Simulation summary

| Formula | Space group | Method | Plasma frequency [eV] | rms Fermi velocity ⟨v_F²⟩^(1/2) [×10⁵ m/s] | ρ·λ [×10⁻¹⁶ Ω m²] | Minimum plasma frequency [eV] | Maximum plasma frequency [eV] | Resistivity × MFP along the best axis [×10⁻¹⁶ Ω m²] |
|---|---|---|---|---|---|---|---|---|
| Sc2PTe | R3m | DFT (r2SCAN) | 3.00 | 3.75 | 21.3 | 1.40 | 3.54 | 15.7 |
| Sn3ZnAu4Ba2 | P-4m2 | DFT (r2SCAN) | 4.39 | 6.80 | 18.6 | 3.65 | 4.72 | 16.0 |